According to GGA-PBEsol, Ag2Au2Ba2GeSn3 (space group #5) has a mean Ge–neighbor distance (5 nearest neighbors) of 2.632 Å and a mean Sn–neighbor distance (5 nearest neighbors) of 2.804 Å.
According to GGA-PBEsol, PrMn2SiGe (space group Cmcm) has a mean Ge–neighbor distance (5 nearest neighbors) of 2.422 Å.